DFT results

Crystal, System, Method, Remark, Mean on-site electrostatic potential of layer 5 with respect to that of layer 4 (layers labeled from the bottom) [mV], Δne transferred upwards from layer 4 to layer 5 [×10¹² cm⁻²]
a 5-layer stack of BN in Ab Bc Ab Ca Ab stacking, "sites lettered from the bottom, anions in capitals", r²SCAN+rVV10, not checked against measurements, 90.2, -2.99
5-layer stack of WSe2 in AbA CaC BcB CaC AbA stacking, "site order: bottom to top, uppercase = anion", r²SCAN+rVV10, not checked against measurements, -54.7, 1.50
5-layer stack of MoS2 in AbA CaC BcB CbC BcB stacking, "site order: bottom to top, uppercase = anion", r²SCAN+rVV10, not checked against measurements, -7.4, 0.07
5-layer stack of WS2 in AbA CaC BcB CaC AbA stacking, "site order: bottom to top, uppercase = anion", r²SCAN+rVV10, not checked against measurements, -60.7, 1.70